Mg-doped antipolar orthorhombic Pbca HfO2 with 6.25% Mg on the cation sites and 3.12% charge-compensating O vacancies on the O sites, epitaxially strained to the (001) plane of the polar phase at -2% biaxial strain, in its own lowest-energy orientation, single Hf30Mg2O62 SQS by r²SCAN+rVV10 => effective coordination number of Mg 5.4, mean bond length of Mg 2.103 Å, effective coordination number of Hf 6.6, mean bond length of Hf 2.122 Å, effective coordination number of O 3.4, mean bond length of O 2.121 Å